DFT results

Crystal; Space group; Case; Theory; Remark; Result; measured
Al2Te3; I41md; -; DD-r²SCANH; -; calculated electronic band gap 2.84 eV; Al2Te3 (phase not stated): band gap = 2.4 eV
TiSeS4; P2/m; -3.6% biaxial strain in the (100) plane, other dimensions held; HSE06+D3; -; "calculated direct gap Eg,dir 1.157 eV; median optical transition energy 3.580 eV; strain energy Es 33.81 meV per atom; average in-plane stress (tensile positive) -7.506 GPa"; -
TaPtNi2; P4/mmm; -; DFT-r2SCAN; -; formation energy from the elements -0.37 eV/atom; -
CdHgZn2Te4; Cm; -; DFT-r2SCAN; -; "unit cell dimension a 14.94 angstrom; b-axis length 4.476 angstrom; c-axis length 7.746 angstrom; crystal density 6.213 g/cm3; mean NN distance 2.698 angstrom; angle between the a and c axes of the conventional cell 99.97 degrees"; -
Mg2ZnBN3; P63/mmc; -0.75% biaxial strain in the (0001) plane; GLLB-SC; -; electron effective mass 0.26 m0; -
V2Sn3S6Se4; P3m1; -; r²SCAN+D3(BJ); doubtful: the cells may differ in a second way, such as a distortion that only some of them made, so their differences needn't come from the stated change; mean density of states in a window of roughly ±0.4 eV centred on EF 0.346 states/eV per atom; -
Nb6Mo5Ti; Immm; -; PET-OMat-S (machine-learned potential); -; "isotropic shear modulus μ (Hill approximation) 42.27 GPa; Hill Young's modulus EH 118.2 GPa; νH 0.398; aggregate compressional wave velocity VP 5.324 km s⁻¹; polycrystalline transverse sound velocity 2.188 km s⁻¹; Debye temperature from elastic constants 286.7 K"; -
In3Al2As2Sb3; Cm; -2% biaxial strain in the (001) plane; DFT-r2SCAN; -; "strain energy Es 7.199 meV per atom; average in-plane stress (tensile positive) -1.946 GPa"; -